DFT results

| crystal | symmetry | functional | calculated energy gap [eV] |
|---|---|---|---|
| HfZnO3 | R-3, no. 148 | HSE06 hybrid DFT | 5.74 |